Calculated properties

* α-quartz silica in P3221, No. 154, P replacing Si complexed with an O-site vacancy (P_Si–V_O), most stable configuration of each charge state: DD-r2SCAN (remark: depends on the cell's size; not checked against measurements) relaxation volume in charge state -1 with the Fermi level at the valence band maximum -3.9 Å^3, V_rel (q = -1, EF = CBM) -24.6 Å^3, slope of defect formation energy vs. (001) biaxial tensile strain, charge state -1, Fermi level at VBM -68 meV/%, minimum ∂E_form/∂ε over orientations, uniaxial tension along [100] with lateral relaxation, charge state -1, Fermi level at Ev -68 meV/%, max. dE_f/dε over orientations (uniaxial stress ∥ [100], tensile ε > 0, q = -1, EF = E_VBM) 10 meV/%
* m-hafnia, Hf interstitial (Hf_i), most stable configuration of each charge state: DD-r2SCAN (remark: a doubtful state; not checked against measurements) relaxation volume in charge state +4 with the Fermi level at the valence band maximum 19.1 Å^3, V_rel (q = +4, EF = CBM) 24.1 Å^3, slope of defect formation energy vs. (001) biaxial tensile strain, charge state +4, Fermi level at VBM -227 meV/%, slope of defect formation energy vs. tensile strain, uniaxial stress along [100], charge +4, Fermi level at the valence band edge -8 meV/%
* monoclinic gallium(III) oxide, N replacing O complexed with an O-site vacancy (N_O–V_O), most stable configuration of each charge state: DFT-HSE06 (remark: not checked against measurements) relaxation volume in charge state -1 with the Fermi level at the valence band maximum 1.0 Å^3, V_rel (q = -1, EF = CBM) -6.4 Å^3, slope of defect formation energy vs. (001) biaxial tensile strain, charge state -1, Fermi level at VBM 22 meV/%, slope of defect formation energy vs. tensile strain, uniaxial stress along [100], charge -1, Fermi level at the valence band edge -70 meV/%
* alpha-gallium nitride, Ni interstitial (Ni_i), most stable configuration of each charge state: DD-r2SCAN (remark: not checked against measurements) relaxation volume in charge state +1 with the Fermi level at the valence band maximum 11.0 Å^3, V_rel (q = +1, EF = CBM) 17.0 Å^3, slope of defect formation energy vs. (001) biaxial tensile strain, charge state +1, Fermi level at VBM -243 meV/%, minimum ∂E_form/∂ε over orientations, uniaxial tension along [100] with lateral relaxation, charge state +1, Fermi level at Ev -91 meV/%, max. dE_f/dε over orientations (uniaxial stress ∥ [100], tensile ε > 0, q = +1, EF = E_VBM) -64 meV/%
* diamond cubic silicon, Ta interstitial (Ta_i), most stable configuration of each charge state: DD-r2SCAN (remark: the spin is unsure) relaxation volume in charge state +1 with the Fermi level at the valence band maximum 9.0 Å^3, V_rel (q = +1, EF = CBM) 6.2 Å^3, slope of defect formation energy vs. (001) biaxial tensile strain, charge state +1, Fermi level at VBM -70 meV/%, slope of defect formation energy vs. tensile strain, uniaxial stress along [110], charge +1, Fermi level at the valence band edge -33 meV/%
* α-aluminum oxide in R-3c, No. 167, F replacing O complexed with an O-site vacancy (F_O–V_O), most stable configuration of each charge state: DFT-r2SCAN (remark: not checked against measurements) relaxation volume in charge state -1 with the Fermi level at the valence band maximum 8.6 Å^3, V_rel (q = -1, EF = CBM) 0.6 Å^3, slope of defect formation energy vs. (001) biaxial tensile strain, charge state -1, Fermi level at VBM -170 meV/%, minimum ∂E_form/∂ε over orientations, uniaxial tension along [100] with lateral relaxation, charge state -1, Fermi level at Ev -117 meV/%, max. dE_f/dε over orientations (uniaxial stress ∥ [100], tensile ε > 0, q = -1, EF = E_VBM) -3 meV/%
* B2 nickel monoaluminide, Al-site vacancy (V_Al): DFT-r2SCAN (remark: not checked against measurements) relaxation volume -5.7 Å^3, strain derivative of the formation energy under tensile biaxial strain in the (001) plane 45 meV/%, dE_f/dε (uniaxial stress ∥ [100], tensile ε > 0) 14 meV/%
* WSi2 in I4/mmm, interstitial H: DFT-r2SCAN relaxation volume V_rel calculated with a supercell of 225 lattice sites 3.0 Å^3, shortest defect–Si distance 1.80 angstrom, Bader charge on the H point-defect atom -0.64 e
* β-Si3N4 in P63/m, interstitial Rh, in its lowest form at each charge: DFT-r2SCAN (remark: not checked against measurements) relaxation volume in charge state +1 with the Fermi level at the valence band maximum 3.1 Å^3, V_rel (q = +1, EF = CBM) 5.4 Å^3
* orthorhombic disilicon dinitride oxide (Si2N2O) in Cmc21, No. 36, F replacing O (F_O), most stable configuration of each charge state: DFT-r2SCAN (remark: not checked against measurements) relaxation volume in charge state -1 with the Fermi level at the valence band maximum -2.7 Å^3, V_rel (q = -1, EF = CBM) -13.3 Å^3, slope of defect formation energy vs. (001) biaxial tensile strain, charge state -1, Fermi level at VBM 103 meV/%, slope of defect formation energy vs. tensile strain, uniaxial stress along [100], charge -1, Fermi level at the valence band edge 79 meV/%
* monoclinic zirconium dioxide in P21/c, No. 14, Tc replacing Zr (Tc_Zr), most stable configuration of each charge state: DFT-r2SCAN (remark: not checked against measurements) relaxation volume in charge state +1 with the Fermi level at the valence band maximum -6.9 Å^3, V_rel (q = +1, EF = CBM) -6.7 Å^3
* 4H-silicon carbide, B replacing C complexed with the F interstitial (B_C–F_i), most stable configuration of each charge state: DFT-r2SCAN (remark: not checked against measurements) relaxation volume in charge state +2 with the Fermi level at the valence band maximum 13.6 Å^3, V_rel (q = +2, EF = CBM) 14.3 Å^3, slope of defect formation energy vs. (001) biaxial tensile strain, charge state +2, Fermi level at VBM -506 meV/%, minimum ∂E_form/∂ε over orientations, uniaxial tension along [100] with lateral relaxation, charge state +2, Fermi level at Ev -222 meV/%, max. dE_f/dε over orientations (uniaxial stress ∥ [100], tensile ε > 0, q = +2, EF = E_VBM) -163 meV/%
* rutile tin dioxide, Mg interstitial (Mg_i), in the lowest-energy configuration along its migration path: DFT-r2SCAN (remark: not checked against measurements) relaxation volume in charge state +2 with the Fermi level at the valence band maximum 8.1 Å^3, V_rel (q = +2, EF = CBM) 25.2 Å^3
* cubic gallium arsenide (GaAs) in F-43m, No. 216, Y_Ga at the (110) APB, laterally displaced from the ideal structure, net charge 0 e (e > 0): r2SCAN (VASP) relaxation volume at a bulk-like site far from the fault plane 20.7 Å^3
* orthorhombic zirconium disilicide (ZrSi2) in Cmcm, No. 63, off-center substitutional Pt at the Zr site: DFT-r2SCAN relaxation volume V_rel calculated with a supercell of 216 lattice sites 2.2 Å^3, shortest defect–Si distance 2.30 angstrom, displacement of the Pt defect atom from its site center 0.93 angstrom, Bader charge on the Pt point-defect atom -1.57 e
* cubic indium(III) oxide, F interstitial complexed with the H interstitial (F_i–H_i), most stable configuration of each charge state: DD-r2SCAN (remark: not checked against measurements) relaxation volume in charge state +1 with the Fermi level at the valence band maximum 10.8 Å^3, V_rel (q = +1, EF = CBM) 16.5 Å^3
* cubic Al2Sc in Fd-3m, No. 227, Al-site vacancy (V_Al): DFT-r2SCAN relaxation volume V_rel calculated with a supercell of 192 lattice sites -4.5 Å^3, shortest vacancy–Al distance 2.56 angstrom
* diamond-cubic germanium in Fd-3m, No. 227, Co substitutional (Co_Ge), most stable configuration of each charge state: HSEsol relaxation volume in charge state -2 with the Fermi level at the valence band maximum -0.1 Å^3, V_rel (q = -2, EF = CBM) -15.8 Å^3, slope of defect formation energy vs. (001) biaxial tensile strain, charge state -2, Fermi level at VBM 1 meV/%, slope of defect formation energy vs. tensile strain, uniaxial stress along [110], charge -2, Fermi level at the valence band edge 0 meV/%
* Ag in Fm-3m, Au on Ag's site next to a vacancy of Ag, in the lowest form on its migration path: DFT-PBEsol (remark: a rival form or path lies close; this method missed its lab check) relaxation volume -5.2 Å^3
* monoclinic IGZO (InGaZnO4) in P2/m, No. 10, Hf replacing In complexed with an In-site vacancy (Hf_In–V_In), cations ordered, energetically most favourable configuration at each charge: DD-r2SCAN (remark: not checked against measurements) relaxation volume in charge state -2 with the Fermi level at the valence band maximum -0.1 Å^3, V_rel (q = -2, EF = CBM) -7.4 Å^3, slope of defect formation energy vs. (001) biaxial tensile strain, charge state -2, Fermi level at VBM 4 meV/%, slope of defect formation energy vs. tensile strain, uniaxial stress along [100], charge -2, Fermi level at the valence band edge 11 meV/%
* α-titanium in P63/mmc, No. 194, Mg substitutional (Mg_Ti): DFT-PBEsol (remark: this method missed its lab check) relaxation volume 2.8 Å^3, strain derivative of the formation energy under tensile biaxial strain in the (001) plane -13 meV/%, dE_f/dε (uniaxial stress ∥ [100], tensile ε > 0) -4 meV/%
* C in Fd-3m, interstitial Fe, in the lowest form on its migration path: DFT-r2SCAN (remark: a rival form or path lies close; this method missed its lab check) relaxation volume of the defect with charge 0 15.6 Å^3
* cubic iridium (Ir) in Fm-3m, No. 225, Ge substitutional (Ge_Ir): DFT-r2SCAN relaxation volume V_rel calculated with a supercell of 216 lattice sites 0.3 Å^3, shortest defect–Ir distance 2.72 angstrom, Bader charge on the Ge point-defect atom 0.73 e
* zincblende gallium phosphide in F-43m, No. 216, Ga interstitial (Ga_i), most stable configuration of each charge state: DFT-HSE06 (remark: not checked against measurements) relaxation volume in charge state +2 with the Fermi level at the valence band maximum 22.5 Å^3, V_rel (q = +2, EF = CBM) 16.0 Å^3, slope of defect formation energy vs. (001) biaxial tensile strain, charge state +2, Fermi level at VBM -141 meV/%, slope of defect formation energy vs. tensile strain, uniaxial stress along [110], charge +2, Fermi level at the valence band edge -69 meV/%